[r2SCAN+rVV10//rev-vdW-DF2] reaction of adsorbed MoO2Cl2 with adsorbed Si(CH3)3 to form adsorbed MoO2Cl and SiCl(CH3)3 on Mo(110) (remark: this method puts whole depositions too far uphill): Δ_rE for separately adsorbed species = 1.39 eV
[B2GP-PLYP-D3(BJ)//ωB97X-D3(BJ)] gas-phase DEA reaction AlH2F + e⁻ → AlH2 + F⁻ (remark: not checked against measurements): thermochemical threshold at 0 K = 3.42 eV
[transition-state theory on r2SCAN+rVV10] bare W(110), reaction HfCp(NMe2)3 → Hf(C5H5)(NMe2)2* + NMe2* (HfCp(NMe2)3 = (cyclopentadienyl)tris(dimethylamido)hafnium) at a full inhibitor layer of trimethylamine (bound by NMe3 → C3H8N* + ½ H2; 3.4 per nm²), less one molecule per cell,, 1.48 nm² cell, gas at 10 Pa (remark: not checked against measurements; from a constrained structure, not a true saddle; the final products' energy is unknown; the inhibitors move aside, over an unknown barrier; with estimated vibrations): log10 of the net turnover frequency in s⁻¹ at 150 °C, neglecting competing reactions = -33.7, log10 of the net turnover frequency in s⁻¹ at 250 °C, neglecting competing reactions = -28.6, log10 of the net turnover frequency in s⁻¹ at 350 °C, neglecting competing reactions = -25.1
[r2SCAN+rVV10] dried amorphous SiO2, with strained, exposed Si and 1.4 free OH per nm², reaction O-H* + SiMe3(NMe2) → O-SiMe3* + HNMe2 (first ligand exchange), 1.45 nm² cell (remark: one patch of a glass that a learned potential made): TS distance between the H and N atoms that become bonded = 1.03 Å, TS distance between the Si and O atoms that become bonded = 2.29 Å, TS bond length of the O–H bond that is cleaved = 1.87 Å, TS bond length of the Si–N bond that is cleaved = 1.91 Å, lower bound on the imaginary frequency of the transition state = 75 1/cm